DFT results

We ran PET-OMat-S (machine-learned potential) on orthorhombic AlAs2GaIn2Sb2 [#25] and found that its atomic volume is 29.8 Å³ per atom.
When Pd4S [P-421c] is calculated with PBEsol, the atomic volume is 14.4 Å³ per atom.
When a neutral Si vacancy (next to 3 Nb, 5 Si and 2 W) in NbWSi4 [Cmmm] (36-atom cell) is calculated with PBEsol, the mean outward displacement of first-shell atoms from the defect site is 0.009 angstrom and the maximum atomic displacement in the host lattice is 0.077 angstrom.
We ran WC on a two-dimensional (2D) nanosheet of HfPt3S3Se3Te2 (remark: doubtful) and found that its CBM depth below vacuum is 4.71 eV.
When the (010) surface plane of orthorhombic IrO4W [#65] (6.8 Å thick) is calculated with PBE, the WF is 5.58 eV.
We ran PBE on monoclinic Hf3In10Ta9 [#12] and found that its E_f is 0.12 eV atom⁻¹.
We ran PBE on the (11-20) surface plane of rhombohedral AsGaInP [#160] (6.2 Å thick) and found that its CBM depth below vacuum is 4.57 eV.
When Au_Ag (site 6 of 10) in trigonal Ag5Hg [#156] (10% Au doping) is calculated with PBEsol, the density of states N(E) averaged over approximately EF ± 0.4 eV is 0.276 states/eV per atom.
We ran PBEsol on tetragonal CdMgO4Zn2 [#121] and found that its electron effective mass m* is 0.16 m_e.
When the (11-20) surface plane of rhombohedral N2SiZn [#160] (6.2 Å thick) is calculated with PBE, the surface energy per unit area is 1.01 J m-2.
We ran PW91 on the (010) surface of WMo [Cmmm] (6.7 Å film) and found that its WF is 4.80 eV.
We ran PBEsol+SOC on the (11-20) surface of SrAlGe [P-6m2] (12.9 Å film) and found that its density of states N(E) averaged over approximately EF ± 0.2 eV is 0.373 states/eV per atom.